NiAs-type CrSb [P63/mmc], spins ferromagnetic by PW91 => D(E) averaged from about 0.2 eV below to about 0.2 eV above EF 0.516 states/eV per atom, average electron speed at the Fermi level 4.863 10⁵ m/s, near-EF spin polarization 29.92 %, largest local spin magnetic moment μ_spin 3.160 μB; vs experimental value: CrSb (P63/mmc): ordered moment 2.7 μB (for Cr, 298 K, neutron diffraction)
CsCl-type LaHg [Pm-3m] by DFT (r2SCAN) => D(E) averaged from about 0.2 eV below to about 0.2 eV above EF 1.350 states/eV per atom, average electron speed at the Fermi level 3.241 10⁵ m/s
TiVO4 [I-4m2], at 8 GPa by DFT (PBEsol) => D(E) averaged from about 0.2 eV below to about 0.2 eV above EF 0.463 states/eV per atom, near-EF spin polarization 83.92 %, largest local spin magnetic moment μ_spin 0.635 μB
HgF [P63mc] by r2SCAN+D3(BJ) => D(E) averaged from about 0.2 eV below to about 0.2 eV above EF 0.265 states/eV per atom, average electron speed at the Fermi level 7.437 10⁵ m/s, energy relative to the I4/mmm phase 349.5 meV/atom
Ga3AsSb2 [P3m1] by DFT (PBE) (remark: doubtful) => D(E) averaged from about 0.2 eV below to about 0.2 eV above EF 0.038 states/eV per atom
YVB4 [Pmmm], on the lattice of YNbB4 by DFT (PBEsol) => D(E) averaged from about 0.2 eV below to about 0.2 eV above EF 0.296 states/eV per atom
MnCoAlSn [F-43m] by DFT (r2SCAN) => D(E) averaged from about 0.2 eV below to about 0.2 eV above EF 0.274 states/eV per atom, average electron speed at the Fermi level 5.333 10⁵ m/s, near-EF spin polarization 2.84 %, largest local spin magnetic moment μ_spin 3.559 μB
TiAl3-type VPd3 by DFT (LDA) => D(E) averaged from about 0.2 eV below to about 0.2 eV above EF 0.881 states/eV per atom, average electron speed at the Fermi level 2.814 10⁵ m/s, largest local spin magnetic moment μ_spin 0.000 μB
MgPb [Pmma], +2% uniaxial strain along [010] by DFT (r2SCAN) => D(E) averaged from about 0.2 eV below to about 0.2 eV above EF 0.399 states/eV per atom, average electron speed at the Fermi level 12.35 10⁵ m/s
VNbC2 [P4/mmm] by DFT (LDA) => D(E) averaged from about 0.2 eV below to about 0.2 eV above EF 0.501 states/eV per atom, average electron speed at the Fermi level 5.187 10⁵ m/s
Cu2PdSn [F-43m] by DFT (PBEsol) => D(E) averaged from about 0.2 eV below to about 0.2 eV above EF 0.311 states/eV per atom, average electron speed at the Fermi level 10.56 10⁵ m/s
AlB2-type LuB2 [P6/mmm], -1.5% biaxial strain in the (0001) plane by AM05 => D(E) averaged from about 0.2 eV below to about 0.2 eV above EF 0.304 states/eV per atom, average electron speed at the Fermi level 6.881 10⁵ m/s
CuGaO2 [R3m] by DFT (LDA) => D(E) averaged from about 0.2 eV below to about 0.2 eV above EF 0.341 states/eV per atom, average electron speed at the Fermi level 1.843 10⁵ m/s
ZnGeNAs [P3m1], at 5 GPa by PBE+D3 => D(E) averaged from about 0.2 eV below to about 0.2 eV above EF 0.491 states/eV per atom
NiCuAl [F-43m] by DFT (PBEsol) => D(E) averaged from about 0.2 eV below to about 0.2 eV above EF 0.534 states/eV per atom, average electron speed at the Fermi level 7.157 10⁵ m/s
VNbO4 [I-4m2], +0.5% biaxial strain in the (100) plane by DFT (LDA) => D(E) averaged from about 0.2 eV below to about 0.2 eV above EF 0.621 states/eV per atom, near-EF spin polarization 89.24 %, largest local spin magnetic moment μ_spin 1.533 μB
HfNb3N4 [P-6m2] by DFT (PBEsol) => D(E) averaged from about 0.2 eV below to about 0.2 eV above EF 0.183 states/eV per atom
AuIn2 [Fm-3m] by DFT (PBEsol) => D(E) averaged from about 0.2 eV below to about 0.2 eV above EF 0.349 states/eV per atom, average electron speed at the Fermi level 11.67 10⁵ m/s
KLaNb2O6 [P4/mmm] by optB86b-vdW => D(E) averaged from about 0.2 eV below to about 0.2 eV above EF 0.296 states/eV per atom
TaAs2 [I4/mmm], on the lattice of WAs2 by r2SCAN+rVV10 (remark: doubtful: it relaxed to a cell whose proportions differ from the given one's by over 8%) => D(E) averaged from about 0.2 eV below to about 0.2 eV above EF 0.728 states/eV per atom, average electron speed at the Fermi level 4.694 10⁵ m/s
Y2FeCo3B4 [C222], +2.4% uniaxial strain along [001] by vdW-DF => D(E) averaged from about 0.2 eV below to about 0.2 eV above EF 0.419 states/eV per atom, E_strain 5.742 meV/atom, longitudinal stress in uniaxial tension (+) or compression (−) 6.412 GPa
YbSi [Cmcm] by DFT (PBEsol) (remark: doubtful: two programs disagree under PBEsol) => D(E) averaged from about 0.2 eV below to about 0.2 eV above EF 0.409 states/eV per atom, average electron speed at the Fermi level 3.783 10⁵ m/s
Ti2NbVN4 [C2/m] by DFT (PBE) => D(E) averaged from about 0.2 eV below to about 0.2 eV above EF 0.473 states/eV per atom
Fe2Co3Pd3 [P4mm], on the lattice of Fe2Co3Ni3 by DFT (PBE) => D(E) averaged from about 0.2 eV below to about 0.2 eV above EF 0.756 states/eV per atom, near-EF spin polarization -24.06 %, largest local spin magnetic moment μ_spin 2.738 μB
TaNb4P5 [R-3m] by DFT (r2SCAN) => D(E) averaged from about 0.2 eV below to about 0.2 eV above EF 0.676 states/eV per atom
TiZr2N3 [P-3m1] by DFT (PBEsol) => D(E) averaged from about 0.2 eV below to about 0.2 eV above EF 0.340 states/eV per atom
WC-type MoP, at 10 GPa by DFT (PBE) => D(E) averaged from about 0.2 eV below to about 0.2 eV above EF 0.371 states/eV per atom, average electron speed at the Fermi level 6.445 10⁵ m/s
Cs-I by AM05 => D(E) averaged from about 0.2 eV below to about 0.2 eV above EF 1.282 states/eV per atom, average electron speed at the Fermi level 5.329 10⁵ m/s
TiSiCSn [R3m] by r2SCAN+rVV10 => D(E) averaged from about 0.2 eV below to about 0.2 eV above EF 0.469 states/eV per atom, near-EF spin polarization 3.82 %, largest local spin magnetic moment μ_spin 0.575 μB
ordered Mg0.5Cd0.5Te [P4/mmm], -1% uniaxial strain along [001] by DFT (r2SCAN) => D(E) averaged from about 0.2 eV below to about 0.2 eV above EF 0.163 states/eV per atom, average electron speed at the Fermi level 4.072 10⁵ m/s, E_strain 0.628 meV/atom, longitudinal stress in uniaxial tension (+) or compression (−) -0.788 GPa
Ge2VSbSe5 [P3m1] by LDA (VWN) => D(E) averaged from about 0.2 eV below to about 0.2 eV above EF 0.372 states/eV per atom, near-EF spin polarization 97.25 %, largest local spin magnetic moment μ_spin 1.902 μB
Nb6AlSb [Pm-3], +1.5% uniaxial strain along [111], other dimensions held by DFT (PBE) => D(E) averaged from about 0.2 eV below to about 0.2 eV above EF 1.385 states/eV per atom, E_strain 2.049 meV/atom, longitudinal stress in uniaxial tension (+) or compression (−) 2.980 GPa